{"formula": "monoclinic HfO₂(001) after amination, with bridge-bonded NH₂ at 3.8 nm⁻² and bridge-bonded OH at 3.8 nm⁻²", "case": "surface Hf atom (bonded to 5 O and N, and to O of the adsorbate; 1.2 Å below the adsorbate-free surface's top heavy atom; one of 2 alike) beside reacted acetylacetone (enol) (split into C5H7O2 (on Hf) and H (on N)), coverage 0.95 per nm²", "xc": "r²SCAN+rVV10", "remark": "the surface is metastable, as it has a lower form; other products may be lower", "smallest bonded Hf–O distance [angstrom]": 2.01, "longest Hf–O bond length [angstrom]": 2.23, "bonded Hf–N distance [angstrom]": 2.23, "length of the Hf-O bond to the adsorbed species [angstrom]": 2.22}